Simulation summary

| Compound | Space group | Theory | Result |
|---|---|---|---|
| tetragonal Cu2 Ge2 Th1(104) | No. 139 | r2SCAN | surface energy σ 1.11 J/m^2 |
| orthorhombic cesium stannate (Cs2SnO3) | No. 63 | r2SCAN | formation energy per atom -1.75 eV atom⁻¹ |